Simulation summary

## calcium ethanedioate (space group #12)
HSE06 hybrid DFT results
theoretical VBM–CBM gap: 4.9 eV

## Cl11 K1 Ti4 (space group #1)
HSE06 hybrid DFT results
theoretical VBM–CBM gap: 0.9 eV

## C$_{10}$H$_{16}$B$_2$N$_2$O$_2$ (space group #15)
HSE06 hybrid DFT results
theoretical VBM–CBM gap: 4.5 eV

## Cu3 La1 O4 (space group #223)
HSE06 hybrid DFT results
theoretical VBM–CBM gap: 0.0 eV

## MgZnSeS (space group P3m1)
HSE06 hybrid DFT results
theoretical VBM–CBM gap: 2.9 eV

## Rb2CeBr4F2 (space group C2/m)
HSE06 hybrid DFT results
theoretical VBM–CBM gap: 2.4 eV

## NaSn3SbTe5 (space group R3m)
HSE06 hybrid DFT results
theoretical VBM–CBM gap: 0.3 eV

## C5H4BrNO (space group Pna21)
HSE06 hybrid DFT results
theoretical VBM–CBM gap: 4.5 eV